short-circuited W(110)/Pca2_1-Hf0.5Zr0.5O2(001)/W(110) heterostructure, 8 cation planes thick, ordered alloy, bcc W strained to fit the film, abrupt single-domain model, polarization counted from cubic fluorite, with 1/2 F added for each outermost cation at its top interface, polarized toward the top interface, at the interface that the polarization points toward
functional: r2SCAN+rVV10
remark: not checked against measurements; the film reconstructed here
areal number density of film Hf to electrode W contacts: 13.9 per nm²
shortest distance from a film hafnium atom to an electrode tungsten atom: 2.92 Å
average Hf(film)–W(electrode) contact distance: 3.44 Å